Calculations on U3Sb4 (I-43d) with the free ion's multiplets yield a μ_eff (free f ion, 300 K) of 3.7 μ_B. With the free ion's multiplets, we obtain for YbSn (P4/mmm) a μ_eff (free f ion, 300 K) of 0.00 μ_B.